{"compound": "BC₃Hf₂", "space_group": "Imm2", "method": "r²SCAN", "average distance d_avg from C to the 3 nearest atoms [Å]": 1.796}